Simulation summary

AuAlS2 (space group I-42d)
functional: r2SCAN meta-GGA
volume: 21.0 Å³ per atom

In2STe2 (space group Imm2)
functional: PET-OMAD-S (machine-learned potential)
volume: 31.7 Å³ per atom